When In3Ga2N4As [No. 160] (+2.25% uniaxial strain along [0001]) is calculated with HISS, the DOS within ~0.2 eV of E_F is 0.053 states/eV per atom, the total energy per atom referenced to zero strain is 5.314 meV/atom and the applied uniaxial stress (σ > 0 for tension) is 4.821 GPa.
We ran HSE06 on BaSrZn2SiGa [No. 156] (remark: doubtful: the average over energy may be far from the value at the Fermi level itself, and can even change the other way) and found that its DOS within ~0.2 eV of E_F is 0.472 states/eV per atom.